formula, case, functional, remark, BE(Hf 4f7/2) relative to E_vac of the surface prior to adsorption (single-line experimental calibration) [eV]
a-HfO2 with OH coverage of 6.7 nm⁻², "surface Hf atom (bonded to 6 O, and to N of the adsorbate; 3.0 Å below the adsorbate-free surface's top heavy atom) beside reacted Zr(NMe2)4 (turned into C8H25N4Zr (with H from the slab, on Hf and O)), at a coverage of 0.84/nm²", PBEsol ΔSCF on r2SCAN+rVV10 geometries, "its lab check passed, but had no case like this; one small patch, and a learned potential made the glass; its calibration, in a metal, may not carry over; other products may be lower; less sure for a transition metal in a compound", 20.49